## CaSnN₂ (Fd3̄m)
r²SCAN results
ΔE vs. competing phases: 6 meV per atom

## Au₂Cr₃Hf₄Si₃O₂₄ (P1)
r²SCAN results
ΔE vs. competing phases: 82 meV per atom

## W₅B₄C₃ (P6̄m2)
r²SCAN results
ΔE vs. competing phases: 10 meV per atom
total density of states (TDOS) at EF: 0.11 per eV per atom

## Cu₂Nb₄O₁₁ (P2₁)
r2SCAN+U results
ΔE vs. competing phases: 35 meV per atom

## ScSiB (P6̄m2)
r2SCAN+rVV10 results
ΔE vs. competing phases: 34 meV per atom
total density of states (TDOS) at EF: 0.15 per eV per atom

## Sc5Ta2B12 (Immm)
r²SCAN results
ΔE vs. competing phases: 15 meV per atom
total density of states (TDOS) at EF: 0.26 per eV per atom

## Ge₂Mo₂N₅ (P6₃/mmc)
r²SCAN results
ΔE vs. competing phases: 35 meV per atom
total density of states (TDOS) at EF: 0.12 per eV per atom

## Cu₇Zn₂Al (Cmmm)
r²SCAN results
ΔE vs. competing phases: 4 meV per atom
total density of states (TDOS) at EF: 0.27 per eV per atom

## MoRe₃B₄ (P3m1)
r²SCAN results
ΔE vs. competing phases: 104 meV per atom
total density of states (TDOS) at EF: 0.33 per eV per atom

## CuAgAsP₃ (P2₁/c)
r2SCAN+rVV10 results
ΔE vs. competing phases: 50 meV per atom
cohesive energy Ec: 3.55 eV/atom

## TlBi (P4/mmm)
r2SCAN+rVV10 results
ΔE vs. competing phases: 31 meV per atom

## ordered GaSb₀.₅As₀.₅ (Pmn2₁)
r2SCAN+rVV10 results
ΔE vs. competing phases: 22 meV per atom